low-cristobalite SiO2(101) (single-silanol coverage: 4.9 nm⁻²), band of the Si-O stretch of O bonded to Si and Zn (mixed with the Zn-O stretch of O bonded to Si and Zn; one mode per cell) at the reacting site before the step Zn-O-H* + Hf(NMe2)4 → Zn-O-Hf(NMe2)3* + HNMe2 (earlier: ZnMe2 binds at O-H and loses Me as CH4, then H2O replaces the grafted group's Me with OH, releasing CH4), cell covering 1.6 square nanometres / DFT-PBEsol (remark: not checked against measurements) / infrared intensity I⊥ (per cell, field perpendicular to the surface plane) 130 km/mol